[rev-vdW-DF2] monolayer H-MoTe2 on a polar monolayer of α-In2Se3-type Ga2Te3, 2×2 on √3×√3 cells, rotated by 30°, the polar layer strained to fit, as the polar layer's dipole switches from away from H-MoTe2 to toward it (remark: not checked against measurements; rough, as the gap is nearly or fully closed; sensitive to the choice of valence shells): change in energy = 1.60 meV/Å²
[rev-vdW-DF2] SnS2 monolayer on a polar CuInP2Se6 monolayer, √3×√3 on 1×1 cells, rotated by 30°, the polar layer strained to fit, as the polar layer's dipole switches from away from SnS2 to toward it (remark: not checked against measurements; sensitive to the choice of valence shells): change in energy = -0.55 meV/Å²